Simulation summary

r2SCAN-L run on TiPd4 in I4/m, (110) surface, 4.4 Å film finished: electron work function = 4.69 eV
HISS run on orthorhombic Ag4 Zr1 in #71, (001) slab, 14.5-Å-thick slab finished: theoretical band-gap energy = 0.00 eV
DFT (LDA) run on monoclinic Sb1 Te5 in #10, substitutional Sn on the Sb site, 1-in-4 replacement finished: DOS near E_F (about ±0.4 eV) = 0.451 states/eV per atom
DFT-PBEsol run on rhombohedral Cd1 S5 Se1 Zn5 in #146, neutral O interstitial defect, 24-site supercell, all Δμ = 0 relative to the elemental phases finished: formation enthalpy = -0.07 eV
MACE-MPA-0 (machine-learned potential) run on rhombohedral Au2 Sb1 Te1 in #166 finished: bulk modulus = 74 GPa
DFT-HSE06 run on tetragonal Ba1 F1 Mg1 P1 in #129, (100) slab, 8.6-Å-thick slab finished: surface energy = 0.80 J/m²
DFT-HSE06 run on tetragonal La3 Sc1 Zn4 in #123, (110) slab, 12.3-Å-thick slab finished: theoretical band-gap energy = 0.00 eV
DFT-r2SCAN run on Rb2AgBr3Cl in Amm2, Se substituting for Cl, 12.5% Se finished: volume change per atom = 1.382 %
DFT-r2SCAN run on monoclinic Ca1 Ru1 Zn1 in #12, substitutional Mg on the Ca site, 1-in-12 replacement finished: substitution energy = 0.17 eV
DFT-r2SCAN run on monoclinic gadolinium tantalate in #13, substitutional Ti on the Ta site, doped with 25% titanium finished: net spin magnetization integrated over the cell = 27 μB, maximum site-projected spin moment = 6.742 μB
DFT-r2SCAN run on BaAl2S2Se2 in Cccm, O substituting for S, 1 in 8 finished: theoretical widest DOS gap near the Fermi level E_F = 3.754 eV, theoretical occupied-unoccupied gap = 3.754 eV
DFT-r2SCAN run on AgPS in Pnma finished: theoretical widest DOS gap near the Fermi level E_F = 0.358 eV, theoretical occupied-unoccupied gap = 0.358 eV
PET-OMAD-S (machine-learned potential) run on rhombohedral C1 Hf6 Sn1 in #148 finished: G_Hill = 63.23 GPa, E_VRH = 160.6 GPa, second-order elastic constant C11 = 197.6 GPa, second-order elastic constant C12 = 72.53 GPa, second-order elastic constant C13 = 73.04 GPa, second-order elastic constant C33 = 214.2 GPa
r2SCAN+SOC run on monoclinic Ge2 Ir1 Ti2 in #12, (100) slab, 8.7-Å-thick slab (remark: doubtful: it includes the strain energy of another functional's geometry) finished: surface energy = 1.78 J/m²
DFT-HSE06 run on tetragonal Ba1 Cu2 Sb2 in #129 finished: theoretical band-gap energy = 0.00 eV
DFT-r2SCAN run on RbC3O3 in C2/m finished: a = 12.41 Å, lattice constant b = 8.397 Å, length of lattice vector c = 3.742 Å